Computed values

alpha-Ge, complex formed by substitutional tin and hydrogen at an interstitial site, at the measured lattice, charge 0, spin 1/2, about C3v symmetry by PBEsol on HSE06 geometries (remark: this charge is never the stable one; not a gapped ground state in this method; sensitive to the k-mesh) → summed spin population Σρ(Ge) 0.87 electrons, summed spin population Σρ(H) 0.05 electrons, summed spin population Σρ(Sn) 0.08 electrons
clean Y2O3(111), bixbyite (D5_3) structure, reaction Y* + 3 HCl(g) + 2 NH3(g) → Y vacancy holding 3 H + YCl3(NH3)2(g) at a top Y atom (originally bonded to 5 O), 1.94 nm² cell by rev-vdW-DF2//r²SCAN+rVV10 (remark: not checked against measurements) → overall reaction energy, normalized per atom removed -2.68 eV
one Xe atom on free-standing monolayer h-BN with a triangular 16-atom hole (ten B and six N) whose 12 rim atoms are replaced by O, the relaxed defect's two sides differ, and one is called the upper by r²SCAN+rVV10 (remark: r2SCAN+rVV10 missed its lab check on the few such cases measured) → physisorption energy on the upper side, negative if bound -0.138 eV
intermetallic RuTi (space group Pm-3m), vacancy-mediated migration of gallium, on Ti's site, paired with a vacancy of Ti by PBEsol on r²SCAN geometries (remark: the same calculation in r2SCAN missed its lab check; an upper bound) → Q at fixed vacancy concentration 2.90 eV
zinc-blende GaP (space group F-43m), complex formed by zinc substituting for gallium and a phosphorus-site vacancy, charge +1, spin 1/2, about C3v symmetry, nucleus: P with 4 Ga at 2.36 Å, 5.8 Å from the atom with the most spin, mean of 3 alike by PBEsol on HSE06 geometries (remark: this charge is never the stable one; the isotropic part lacks core polarization; in a test radical the isotropic part was over 25% off the all-electron value) → isotropic ³¹P hyperfine coupling constant 14.1 MHz, dipolar ³¹P hyperfine coupling T (A∥ = A_iso + 2T) 3.50 MHz
HfO2 (amorphous, 6.7 surface OH per nm²), Cl atom (bonded to Nb; Cl-Nb 2.32 Å; one of 3 alike) of intact adsorbed NbCl5, coverage 0.84 per nm² by PBEsol ΔSCF on r²SCAN+rVV10 geometries (remark: not checked against measurements; one small patch, and a learned potential made the glass; a bond of the surface opens) → Cl 2p3/2 binding energy shift with respect to the mean Cl bonded to Nb in the free NbCl5 molecule (5 atoms) -3.08 eV
AlCl2⁺ + hmds + 2 e⁻ channel of gas-phase electron-impact ionization of AlCl2(hmds), hmds: bis(trimethylsilyl)amido by B2GP-PLYP-D3(BJ)//ωB97X-D3(BJ) (remark: not checked against measurements) → thermochemical onset at 0 K 12.75 eV
the reaction HCOOH* → COOH* + H* on Rh(111) precovered with 1.9 (Cp) per nm², 1.57 nm² cell by harmonic transition-state theory on rev-vdW-DF2 (remark: this method missed its lab check on clean surfaces' barriers; an adsorbed state may be short-lived) → log10(k1/s⁻¹), forward step, T = 200 °C 8.7, log10(k1/s⁻¹), forward step, T = 300 °C 9.4, log10(k1/s⁻¹), forward step, T = 400 °C 9.9